Compound  Case  Method  Remark  Adsorption energy, defined as E(adsorbate/surface) − E(surface) − E(free adsorbate) [eV]
BuPO3H2 adsorbed on α-cristobalite SiO2(101) with 4.9 single silanols per nm²  adsorbed as the whole molecule, 0.61 per square nanometre  ωB97M-V//r²SCAN+rVV10  the same calculation in r2SCAN+rVV10 missed its lab check  -1.34